First-principles data

1. NaBa2RuO6 [Fm-3m], (110) surface, 8.7 Å film: HSE06 (remark: doubtful) theoretical E_gap 0.54 eV